First-principles data

wurtzite GaN [P63mc], Ge on Ga's site next to Mn on Ga's site, charge 0, spin 5/2, about C1 symmetry, nucleus: Ga with 4 N at 1.91 to 1.96 Å, 3.18 Å from the atom with the most spin, the lower in isotropic coupling's size of 2 such by PBEsol on HSE06 geometries (remark: the isotropic part lacks core polarization) → isotropic ⁶⁹Ga hyperfine coupling a 11.6 MHz, axial ⁶⁹Ga hyperfine coupling b (A∥ = a + 2b) 0.68 MHz